Relaxed structures from a DFT study of Ga on As's site near the interface of Al2O3 on In0.5Ga0.5As(110)

They can include metastable forms and reference structures, such as a clean host or a free molecule. Learned potentials proposed many of the starting structures, and made any amorphous part.

A periodic cell (Al120As107Ga61H8In48O180, charge +2), relaxed in HSE06:
524
Lattice="11.849 12.4576 0 -11.849 12.4576 0 0.4713 -0.3127 30.4117" pbc="T T T"
As 1.636 4.116 0.147
As 1.619 8.218 0.189
As -4.5 8.261 0.178
As 7.352 8.259 0.178
As 1.639 16.574 0.15
As 1.621 20.673 0.191
As -10.232 12.422 0.321
As 1.622 12.424 0.314
As -4.032 16.601 0.438
As 7.813 16.601 0.433
Ga 3.085 6.175 0.485
Ga 3.089 18.631 0.491
Ga -2.775 14.368 0.645
Ga 9.071 14.37 0.646
Ga -2.957 6.461 0.665
Ga -2.916 10.03 0.719
Ga 8.934 10.027 0.725
Ga -2.955 18.916 0.667
Ga -9.131 10.282 0.841
Ga 2.719 10.283 0.838
As -4.103 12.282 0.828
As 7.745 12.28 0.817
Ga -9.109 14.538 0.881
Ga 2.741 14.539 0.884
H -3.283 12.296 2.105
H 8.563 12.296 2.095
In 0.21 4.111 2.355
In 0.264 8.201 2.435
In 0.213 16.569 2.357
In 0.268 20.658 2.436
In -5.796 8.191 2.465
In 6.052 8.188 2.461
In -11.696 12.337 2.502
In 0.155 12.338 2.493
In -5.741 16.597 2.491
In 6.111 16.598 2.494
As -1.367 2.013 2.638
As 4.434 6.14 2.574
As -1.416 6.182 2.561
As -7.448 10.234 2.624
As -1.408 10.222 2.639
As 4.401 10.231 2.621
As -7.395 14.548 2.626
As -1.364 14.47 2.636
As 4.458 14.548 2.625
As -1.413 18.639 2.562
As 4.437 18.599 2.582
As -1.407 22.676 2.646
In -6.012 12.371 2.687
In 5.837 12.368 2.675
As 1.68 4.074 4.572
Ga -2.828 6.144 4.631
Ga 3.115 6.107 4.647
As -4.233 8.2 4.588
As 1.728 8.175 4.613
As 7.617 8.197 4.584
As -10.138 12.354 4.632
As 1.716 12.354 4.621
As 7.59 12.354 4.649
Ga -2.858 14.431 4.648
As -4.201 16.518 4.614
As 1.685 16.533 4.574
As 7.651 16.519 4.619
Ga -2.828 18.598 4.627
As 1.736 20.634 4.611
Ga -8.788 10.266 4.709
Ga -2.868 10.271 4.651
Ga 3.058 10.261 4.702
Ga 8.982 10.267 4.658
As -4.261 12.358 4.664
Ga 8.989 14.429 4.652
Ga -8.797 14.465 4.691
Ga 3.055 14.465 4.688
Ga 3.121 18.564 4.657
In 0.102 20.644 6.644
As -1.495 1.951 6.731
In 0.092 4.032 6.654
As -1.493 6.11 6.717
As 4.447 6.097 6.72
In -5.807 8.179 6.689
In 0.094 8.186 6.652
In 6.039 8.174 6.678
As -7.394 10.264 6.749
As -1.49 10.272 6.702
As 4.451 10.258 6.742
In 0.11 12.345 6.686
In 6.025 12.348 6.739
As -1.49 14.413 6.722
In -5.804 16.486 6.697
In 0.098 16.494 6.657
In 6.055 16.488 6.707
As -1.488 18.572 6.71
As 4.456 18.557 6.732
As -1.488 22.726 6.716
In 0.11 24.8 6.703
In -5.816 12.353 6.769
As -7.423 14.423 6.756
As 4.434 14.428 6.752
Ga 3.028 6.077 8.741
As 1.677 8.168 8.74
As 1.695 20.629 8.728
As 1.653 4.008 8.768
Ga -2.854 6.09 8.795
As -4.21 8.17 8.774
As 7.634 8.168 8.768
Ga -8.788 10.249 8.794
Ga 3.048 10.242 8.78
Ga 8.995 10.247 8.782
Ga -2.852 10.255 8.767
As -10.175 12.316 8.812
As -4.216 12.333 8.834
As 1.686 12.325 8.783
As 7.637 12.329 8.793
Ga -8.815 14.404 8.815
Ga -2.842 14.397 8.808
Ga 3.038 14.411 8.805
Ga 9.003 14.399 8.821
As -4.214 16.466 8.787
As 1.667 16.479 8.771
As 7.63 16.467 8.812
Ga -2.857 18.544 8.779
Ga 3.053 18.543 8.764
As 4.423 6.054 10.773
In -5.8 8.148 10.85
In 5.977 8.135 10.787
In 0.083 8.156 10.812
As -7.374 10.233 10.833
As -1.51 10.24 10.838
As 4.439 10.24 10.833
In 6.004 12.339 10.818
In -5.826 16.444 10.845
As 4.45 18.538 10.812
In 0.075 20.623 10.768
As -1.502 1.915 10.933
In 0.099 3.988 10.882
As -1.5 6.065 10.883
In -5.827 12.341 10.897
In 0.106 12.308 10.869
In 11.956 12.297 10.919
As -7.435 14.393 10.885
As -1.502 14.378 10.912
As 4.401 14.396 10.893
In 0.102 16.443 10.873
In 6.023 16.443 10.882
As -1.493 18.524 10.867
As -1.53 22.687 10.885
Ga 3.091 6.065 12.826
Ga -2.959 10.255 12.845
As 1.766 20.649 12.785
As 1.746 3.997 12.933
Ga -2.902 6.041 12.936
As 7.494 8.028 12.918
As 1.704 8.128 12.864
Ga 8.831 10.068 12.869
Ga 3.087 10.189 12.893
Ga -8.659 10.259 12.925
As 1.735 12.274 12.944
As 7.554 12.308 12.927
Ga -2.941 18.456 12.878
Ga 3.113 18.509 12.867
As -4.257 8.123 12.963
As -10.063 12.292 12.955
As -4.315 12.321 13.028
Ga -2.887 14.344 12.989
Ga -8.726 14.386 13.007
Ga 3.08 14.369 12.998
Ga 8.969 14.374 13.018
As -4.288 16.406 12.974
As 7.568 16.438 13.017
As 1.724 16.462 12.95
In 0.094 20.528 14.732
In -0.036 8.158 14.811
As -1.586 10.218 14.839
As 4.351 6.028 14.945
Ga 9.752 10.943 14.942
In 0.018 12.261 14.904
As -1.557 18.54 14.941
As -1.25 1.939 14.974
As -1.507 6.017 14.976
In 5.958 8.056 15.038
As -7.304 10.237 15.023
As 4.417 10.15 15.01
As -1.41 14.411 15.018
In 0.145 16.486 15.029
As 4.359 18.521 15.001
In 0.166 24.62 14.979
In 0.235 4.07 15.051
In -5.82 8.088 15.077
In 6.017 12.236 15.074
As -7.374 14.367 15.143
In -5.83 16.447 15.112
In 6.016 16.432 15.148
As 4.438 14.37 15.15
In -5.636 12.347 15.341
As 8.249 12.158 16.588
Ga 2.598 6.335 16.654
Ga -9.023 9.989 16.747
Ga 2.516 18.803 16.652
Ga 2.723 9.933 16.788
Ga -2.893 10.2 16.924
As 1.664 12.221 16.966
As -10.075 12.261 17.007
Ga 2.811 14.404 17.025
Ga -8.96 14.458 17.045
As 7.963 16.133 17.042
As -3.939 16.186 16.989
As 1.047 20.781 17.037
Ga -2.816 5.93 17.074
As 1.075 8.165 17.084
Ga -2.829 18.352 17.068
As -4.253 7.987 17.207
As 1.54 4.18 17.332
As 7.428 7.803 17.276
Ga 9.865 14.3 17.33
As 1.444 16.627 17.311
As -4.03 12.353 17.437
Ga -2.232 14.128 17.363
Ga 8.464 10.011 17.53
O 3.594 6.686 18.25
H -8.356 9.484 18.192
H 3.503 9.509 18.215
O -1.481 9.995 18.292
H -4.74 16.361 18.264
O 3.462 19.139 18.267
O -1.551 22.438 18.292
H 7.223 16.183 18.367
O -0.885 2.875 18.508
O -1.095 15.297 18.495
O -1.866 5.535 18.884
O 3.399 13.943 18.899
O -8.407 13.964 18.948
O -1.892 18.035 18.879
O -1.33 12.958 18.993
O 10.462 13.007 18.964
Al 10.993 11.384 19.143
O -6.842 16.596 19.146
O 4.964 16.586 19.103
Al -0.533 16.903 19.119
Al -0.44 4.511 19.186
Al -0.831 11.352 19.205
Al -9.685 12.642 19.339
Al 2.114 12.615 19.316
Al 3.844 5.398 19.4
Al 3.872 8.025 19.38
Al 3.794 17.839 19.388
Al 3.859 20.47 19.379
Al -4.785 8.484 19.638
O -6.596 9.117 19.585
O 5.279 9.134 19.596
O 8.048 9.946 19.554
Al 7.039 8.448 19.694
Al -2.087 9.138 19.741
O -3.772 9.911 19.689
O 0.818 11.205 19.773
Al -2.001 21.57 19.788
O 0.765 23.662 19.767
O -3.056 7.696 19.885
Al -0.638 1.86 19.999
O 6.318 11.674 19.999
Al -0.674 14.299 19.974
Al -7.809 15.235 20.016
Al 4.008 15.213 19.974
O -3.053 20.206 19.965
O -5.562 11.628 20.095
O 2.816 4.191 20.234
O -8.62 11.287 20.211
O 3.251 11.291 20.2
O 2.784 16.617 20.216
O 1.136 1.381 20.302
Al -2.849 6.062 20.269
O 2.292 8.385 20.299
O 1.117 13.85 20.275
Al -2.844 18.544 20.291
O 2.291 20.859 20.301
O 0.687 5.709 20.403
O 4.567 6.674 20.424
Al -6.948 10.653 20.394
Al 4.924 10.692 20.367
O 5.942 14.816 20.397
Al -5.592 16.547 20.408
Al 6.227 16.542 20.358
O 0.706 18.2 20.415
O 4.561 19.106 20.384
O -4.503 5.432 20.509
Al 1.929 10.119 20.536
O -5.897 14.829 20.462
O -4.493 17.916 20.535
Al 1.899 22.587 20.523
O -0.546 8.572 20.673
O 10.056 10.759 20.743
O -0.497 21.05 20.675
O -0.908 3.62 20.782
O -1.749 10.779 20.759
Al -3.749 11.243 20.763
Al 8.12 11.237 20.756
Al -5.526 13.195 20.792
Al 6.335 13.206 20.787
O -0.89 16.098 20.76
Al 0.802 7.425 20.876
Al 0.839 19.882 20.911
O -3.791 13.033 21.115
O 8.075 13.028 21.087
O -5.118 7.993 21.405
O 6.732 8.003 21.442
Al 1.687 4.662 21.507
Al 1.663 17.116 21.49
Al -5.954 6.405 21.551
Al 5.89 6.409 21.59
O 10.683 13.642 21.667
O -1.175 13.674 21.678
O 3.554 14.648 21.656
O -8.289 14.678 21.69
Al 1.882 1.833 21.829
Al 1.865 14.286 21.803
O 5.394 17.049 21.849
O -2.017 5.962 21.883
O -6.436 17.067 21.886
O -2 18.43 21.888
Al -0.635 9.984 21.972
Al -0.619 22.461 21.977
O -6.856 10.223 22.144
O 5.007 10.245 22.113
O -6.629 12.906 22.082
O 5.234 12.895 22.059
O 1.228 9.988 22.153
Al -2.825 13.908 22.242
Al 9.036 13.902 22.232
O 1.231 22.465 22.155
Al -1.636 4.239 22.273
Al -1.62 16.697 22.262
O -4.078 10.531 22.398
O 7.765 10.522 22.366
O 1.154 3.25 22.527
O 1.151 15.703 22.521
Al -5.367 9.289 22.566
Al 6.459 9.302 22.59
O -3.087 15.64 22.619
O 8.757 15.624 22.617
O 2.636 5.491 22.724
O 0.585 7.095 22.69
O 2.623 17.947 22.708
O 0.592 19.58 22.715
Al -1.2 7.187 23.004
O -10.416 13 22.976
O 1.425 13 22.962
Al -7.021 14.468 23.012
Al 4.814 14.464 22.991
Al -1.19 19.648 23.02
Al -0.373 12.915 23.058
Al 11.49 12.917 23.063
O 5.166 19.113 23.127
O 5.173 6.665 23.165
O -1.397 8.916 23.179
O -1.402 21.38 23.16
O -0.785 11.274 23.292
O 11.055 11.28 23.284
Al -7.082 11.648 23.267
Al 4.755 11.65 23.254
Al 4.322 17.536 23.314
Al 4.331 5.084 23.352
O -0.703 4.42 23.739
Al 1.975 9.704 23.73
O -2.887 12.931 23.715
O 8.955 12.926 23.701
O -0.695 16.89 23.733
Al 1.984 22.167 23.73
O 2.891 8.221 23.849
O 2.9 20.683 23.842
Al 1.969 6.662 23.921
Al 7.971 11.426 23.949
O 6.449 14.449 23.868
O -5.387 14.46 23.885
Al 1.981 19.119 23.924
Al -3.877 11.428 23.957
O -7.555 15.921 24.048
O 4.284 15.917 24.022
O 3.22 10.931 24.142
O 4.089 13.224 24.141
Al -4.241 15.791 24.123
Al 7.594 15.781 24.114
O -5.692 8.755 24.188
O 6.139 8.777 24.207
O -8.638 10.95 24.151
O -5.576 11.733 24.193
O 6.271 11.724 24.169
O -7.748 13.236 24.173
Al 0.48 3.034 24.314
Al 0.482 15.494 24.307
O -0.666 1.604 24.353
Al 4.522 7.691 24.424
O -0.657 14.062 24.358
Al 4.539 20.147 24.396
Al -9.487 13.056 24.506
Al 2.348 13.064 24.492
O -1.704 6.747 24.624
Al -1.118 10.075 24.596
O 6.92 17.235 24.644
O -1.7 19.217 24.635
Al -1.12 22.529 24.59
O -4.919 17.243 24.654
O 3.608 6.062 24.917
O 0.706 9.725 24.916
O 8.877 10.306 24.937
O 3.613 18.519 24.897
O 0.704 22.185 24.907
O 2.077 2.277 24.957
O -2.967 10.313 24.951
O 2.079 14.74 24.951
Al -2.33 13.776 25.232
Al 9.509 13.772 25.225
Al -0.597 5.374 25.275
Al 6.007 13.146 25.275
Al -5.833 13.161 25.285
O 8.819 15.404 25.347
Al -0.592 17.833 25.277
O 0.918 6.436 25.394
O -3.016 15.412 25.355
O 0.925 18.893 25.397
Al -8.142 15.291 25.583
Al 3.706 15.3 25.567
O 0.26 3.876 25.871
Al -5.284 8.528 25.906
Al 6.561 8.527 25.92
O 7.733 12.949 25.94
O 0.26 16.334 25.866
Al -8.516 11.075 25.997
Al 3.335 11.076 25.985
O 2.063 12.301 26.041
O -4.114 12.962 25.955
O -4.31 7.033 26.065
O -7.018 8.202 26.118
O 4.829 8.201 26.138
O -9.788 12.301 26.057
O -4.311 19.494 26.074
Al -2.562 7.061 26.154
Al -2.563 19.519 26.164
O -6.903 11.508 26.303
O 4.952 11.515 26.285
O -6.827 14.296 26.342
O 5.015 14.293 26.32
Al -4.989 17.794 26.29
Al 6.859 17.795 26.278
O -1.067 10.347 26.369
O -1.07 22.803 26.358
Al 3.791 18.111 26.634
O 3.001 4.024 26.745
Al 3.789 5.649 26.652
O 3.002 16.487 26.731
O -1.641 5.677 26.758
O 2.532 9.754 26.824
Al 0.661 9.982 26.771
Al -2.852 10.129 26.779
Al 8.996 10.129 26.774
O -1.639 18.134 26.762
O 2.527 22.205 26.821
Al 0.658 22.439 26.768
O -4.699 9.846 26.913
O 7.15 9.853 26.913
O -1.745 13.909 26.876
O 10.097 13.907 26.869
O 5.381 5.469 27.072
Al 1.191 6.854 27.148
O 5.381 17.928 27.062
Al 1.194 19.313 27.149
Al -2.852 15.538 27.16
Al 8.993 15.542 27.151
Al 1.333 3.701 27.274
O -2.39 8.4 27.278
Al 1.337 16.16 27.266
O -2.391 20.861 27.282
O 2.907 7.003 27.436
O 2.911 19.46 27.427
Al 3.742 8.607 27.519
O -4.111 16.789 27.484
O 7.737 16.793 27.475
Al 3.749 21.06 27.503
O 0.31 8.312 27.582
O 0.307 20.77 27.581
Al -6.075 10.764 27.681
Al 5.771 10.773 27.675
Al -3.915 12.827 27.721
Al 7.936 12.829 27.71
O 0.95 2.001 27.824
Al -10.085 12.805 27.842
Al 1.768 12.806 27.829
O 0.957 14.462 27.821
O 0.751 5.308 27.954
O -2.763 11.497 27.969
O 0.504 11.49 27.956
O 9.087 11.498 27.963
O 0.755 17.765 27.952
O 0.497 23.944 27.957
Al -6.881 13.692 28.087
Al 4.966 13.698 28.071
Al -0.759 1.883 28.238
O 3.408 13.018 28.243
Al -0.751 14.343 28.244
O -1.438 3.535 28.308
Al -0.985 5.238 28.347
O -5.551 12.363 28.29
O 6.297 12.371 28.277
O -8.445 13.025 28.258
O -3.793 14.473 28.269
O 8.05 14.476 28.256
O -1.433 15.994 28.315
Al -0.98 17.695 28.35
O -7.097 9.613 28.463
O 4.752 9.627 28.464
Al -1.178 8.278 28.617
Al -1.177 20.737 28.621
Al -1.12 11.506 28.783
Al 10.726 11.506 28.789
Al 6.958 15.801 28.843
Al -4.888 15.795 28.853
O -6.407 15.05 29.022
O 5.437 15.059 29.002
O -1.338 6.631 29.345
O -1.334 19.088 29.346
O -1.269 9.836 29.484
O -1.149 13.192 29.498
O 10.694 13.194 29.496
O -1.27 22.294 29.488
H 4.626 5.871 29.742
H 4.634 18.328 29.752
